tetragonal (P42/nmc) HfO2:La,H with La at a cation-site fraction of 6.25% and H at an anion-site fraction of 3.12%, stress-free, one quasi-random Hf30La2O62H2 cell by r2SCAN+rVV10 (remark: the tetragonal cell is distorted, and is tetragonal only on average) → effective coordination number of La 7.8, mean bond length of La 2.430 Å, effective coordination number of Hf 6.7, mean bond length of Hf 2.135 Å, effective coordination number of O 3.3, mean bond length of O 2.146 Å
tetragonal (P42/nmc) Hf0.5Zr0.5O2:La,Cl with La at a cation-site fraction of 6.25% and Cl at an anion-site fraction of 3.12%, stress-free, one quasi-random Hf15Zr15La2O62Cl2 cell by r2SCAN+rVV10 (remark: the tetragonal cell is distorted, and is tetragonal only on average) → effective coordination number of La 7.3, mean bond length of La 2.429 Å, effective coordination number of Hf 6.6, mean bond length of Hf 2.140 Å, effective coordination number of Zr 6.4, mean bond length of Zr 2.144 Å
lanthanum- and gadolinium-doped Pca2_1 Hf0.5Zr0.5O2 with the two dopants on 6.25% and 6.25% of the cation sites respectively and 3.12% of the O sites vacant for charge compensation, stress-free, one quasi-random Hf14Zr14La2Gd2O62 cell by r2SCAN+rVV10 → effective coordination number of La 7.0, mean bond length of La 2.414 Å, effective coordination number of Hf 6.5, mean bond length of Hf 2.124 Å, effective coordination number of Zr 6.5, mean bond length of Zr 2.145 Å
La:ZrO2 in the antipolar Pbca phase, 6.25 cation% La, with compensating V_O on 1.56% of O sites, clamped to the polar phase's (111) plane at -3% biaxial strain, in its own lowest orientation, one quasi-random Zr30La2O63 cell by r2SCAN+rVV10 → effective coordination number of La 6.4, mean bond length of La 2.359 Å, effective coordination number of Zr 6.7, mean bond length of Zr 2.126 Å, effective coordination number of O 3.3, mean bond length of O 2.130 Å
polar orthorhombic (Pca21) Hf0.5Zr0.5O2 with La on 12.5% of the cation sites and compensating vacancies on 3.12% of the O sites, clamped to the polar phase's (001) plane at -2% biaxial strain, in its own lowest orientation, one quasi-random Hf14Zr14La4O62 cell by r2SCAN+rVV10 → effective coordination number of La 7.1, mean bond length of La 2.425 Å, effective coordination number of Hf 6.6, mean bond length of Hf 2.126 Å, effective coordination number of Zr 6.2, mean bond length of Zr 2.125 Å